{"compound": "Ca2SiO4", "space_group": "No. 5", "method": "r²SCAN", "mean Bader effective charge QB of Ca [e]": 1.61, "mean Bader effective charge QB of Si [e]": 3.30, "mean Bader effective charge QB of O [e]": -1.63}
{"compound": "Hf8CN4", "space_group": "No. 166", "method": "r²SCAN", "imaginary part of the dielectric constant due to interband transitions at 0.5 eV": 33, "imaginary part of the dielectric constant due to interband transitions at 0.75 eV": 27, "imaginary part of the dielectric constant due to interband transitions at 1 eV": 32, "imaginary part of the dielectric constant due to interband transitions at 1.25 eV": 30, "imaginary part of the dielectric constant due to interband transitions at 1.5 eV": 23, "imaginary part of the dielectric constant due to interband transitions at 2 eV": 19}
{"compound": "BaSr7Cu3Co5O24", "space_group": "No. 8", "method": "HSE06", "largest magnitude of the magnetisation integrated over one Co-centred atomic sphere [μB]": 2.55, "largest magnitude of the magnetisation integrated over one Cu-centred atomic sphere [μB]": 0.70, "largest magnitude of the magnetisation integrated over one O-centred atomic sphere [μB]": 0.14}
{"compound": "Pb2Ti3O8", "space_group": "No. 12", "method": "r2SCAN+rVV10", "me* [m₀]": 1.70}
{"compound": "Rb2K2HgBi2", "space_group": "R-3m", "method": "r2SCAN+rVV10 shifted to the HSE06 gap", "long-wavelength index of refraction": 2.61, "optical dielectric constant": 6.79, "optical constant n at 589 nm": 3.96, "optical anisotropy Δn in the long-wavelength limit": 0.893, "589 nm birefringence": 3.270, "direct optical absorption onset E_onset at 1 μm⁻¹ [eV]": 1.51}
{"compound": "RbMgRhF6", "space_group": "Imma", "method": "r²SCAN", "shear modulus G [GPa]": 32.0, "elastic modulus [GPa]": 79.2, "Poisson's ratio (μ)": 0.24, "ρ [g cm⁻³]": 4.00, "modulus of hydrostatic compression [GPa]": 49.0, "AU": 0.22}
{"compound": "Ba2AgAu4Ga3", "space_group": "No. 115", "method": "r²SCAN", "hyperbolic bandwidth [eV]": 0.00, "average imaginary part of the interband relative permittivity (800–2500 nm)": 34}
{"compound": "Sc2AgSn3", "space_group": "No. 15", "method": "r²SCAN", "EFG Vzz (Sc) [×10²¹ V/m²]": 1.54, "electric field gradient asymmetry η at the scandium nucleus": 0.75, "size of the Sc NMR quadrupolar coupling CQ [MHz]": 8.18, "max. NQR freq. (Sc) [MHz]": 1.65, "EFG Vzz (Ag) [×10²¹ V/m²]": 3.67, "electric field gradient asymmetry η at the silver nucleus": 0.56}
{"compound": "SrAu2O4", "space_group": "No. 88", "method": "r²SCAN", "average volume of strontium atoms by Bader partitioning [Å^3]": 16.4, "average volume of gold atoms by Bader partitioning [Å^3]": 16.1, "average volume of oxygen atoms by Bader partitioning [Å^3]": 12.4}
{"compound": "TeOF2", "space_group": "No. 29", "method": "r2SCAN+rVV10 shifted to the HSE06 gap", "long-wavelength index of refraction": 1.83, "optical dielectric constant": 3.34, "optical constant n at 589 nm": 1.87, "optical anisotropy Δn in the long-wavelength limit": 0.111, "589 nm birefringence": 0.126, "Vd": 27}
{"compound": "C4H12N4O7Zn", "space_group": "P-1", "method": "r2SCAN+rVV10", "electron mass 2° off the a-axis [m₀]": 8.0}
{"compound": "BaHo2O4", "space_group": "Pnma", "method": "r²SCAN", "average volume of barium atoms by Bader partitioning [Å^3]": 22.1, "average volume of holmium atoms by Bader partitioning [Å^3]": 13.2, "average volume of oxygen atoms by Bader partitioning [Å^3]": 14.7}
{"compound": "BiInS2", "space_group": "No. 11", "method": "r2SCAN+rVV10", "bulk/shear modulus ratio": 3.00, "vl [km s⁻¹]": 3.35, "transverse speed of sound [km s⁻¹]": 1.61, "Debye velocity [km s⁻¹]": 1.81, "T_Debye [K]": 181, "minimal lattice thermal conductivity (k_min) [W m⁻¹ K⁻¹]": 0.41}
{"compound": "Fe2PdPt8", "space_group": "C2/m", "method": "r²SCAN", "mean Bader effective charge QB of Fe [e]": 0.99, "mean Bader effective charge QB of Pd [e]": 0.13, "mean Bader effective charge QB of Pt [e]": -0.26}
{"compound": "PdCuSn", "space_group": "I4mm", "method": "r²SCAN", "per-atom electron population of the occupied Pd(4d) states": 9.4, "palladium 4d band centre (filled states only, Fermi level at zero) [eV]": -3.37, "per-atom electron population of the occupied Cu(3d) states": 9.8, "copper 3d band centre (filled states only, Fermi level at zero) [eV]": -2.95, "per-atom electron population of the occupied Sn(5s) states": 1.5, "tin 5s band centre (filled states only, Fermi level at zero) [eV]": -7.72}
{"compound": "Y4Ru2Pt", "space_group": "R-3m", "method": "r²SCAN", "average volume of yttrium atoms by Bader partitioning [Å^3]": 16.5, "average volume of ruthenium atoms by Bader partitioning [Å^3]": 32.3, "average volume of platinum atoms by Bader partitioning [Å^3]": 26.7}
{"compound": "Cs5OsO6", "space_group": "No. 12", "method": "r2SCAN shifted to the HSE06 gap", "long-wavelength index of refraction": 2.15, "optical dielectric constant": 4.61, "optical constant n at 589 nm": 2.15, "optical anisotropy Δn in the long-wavelength limit": 0.134, "589 nm birefringence": 0.271, "direct optical absorption onset E_onset at 1 μm⁻¹ [eV]": 1.29}
{"compound": "Li3Mn2PuSe6", "space_group": "No. 12", "method": "HSE06", "theoretical bandgap Eg for a single spin orientation [eV]": 2.93}
{"compound": "La2FeRuSi2", "space_group": "P-4m2", "method": "r²SCAN", "average on-site plus induced spin moment μs per Fe [μB]": 0.80}
{"compound": "LiU2PuS4", "space_group": "No. 10", "method": "r²SCAN", "EFG Vzz (Li) [×10²¹ V/m²]": 0.02}
{"compound": "ScNiIrAl", "space_group": "F-43m", "method": "r²SCAN", "per-atom electron population of the occupied Sc(3d) states": 2.0, "scandium 3d band centre (filled states only, Fermi level at zero) [eV]": -2.97, "per-atom electron population of the occupied Ni(3d) states": 8.9, "nickel 3d band centre (filled states only, Fermi level at zero) [eV]": -2.13, "per-atom electron population of the occupied Ir(5d) states": 8.1, "iridium 5d band centre (filled states only, Fermi level at zero) [eV]": -3.23}
{"compound": "Fe2Co3Ir4", "space_group": "C2/m", "method": "r²SCAN", "formation energy [eV/atom]": -0.01}
{"compound": "Ca3Ag4Ga2", "space_group": "C2/m", "method": "r²SCAN", "ρλ product along the least favorable axis [×10⁻¹⁶ Ω m²]": 37.4}
{"compound": "Ti2V3Ru", "space_group": "No. 166", "method": "r²SCAN", "plasma frequency [eV]": 3.35, "r.m.s. Fermi speed [×10⁵ m/s]": 3.29, "figure of merit ρ0λ [×10⁻¹⁶ Ω m²]": 16.1, "lowest Drude plasma frequency [eV]": 3.22, "maximum plasma frequency [eV]": 3.60, "figure of merit ρλ along the optimal transport axis [×10⁻¹⁶ Ω m²]": 13.1}